r2SCAN on r2SCAN+rVV10 geometries run on Ru(0001)-p(2×2)-O (θ = 1/4, hcp sites), surface Ru atom (bonded to 9 Ru, and to O of the adsorbate; 1.2 Å below the adsorbate-free surface's top heavy atom; one of 2 alike) beside intact adsorbed Hf(OMe)4, θ = 0.99 nm⁻² finished: ground-state Bader charge of Ru = 0.20 e, Bader charge on Ru in the core-hole state, including the charge of the hole = -0.10 e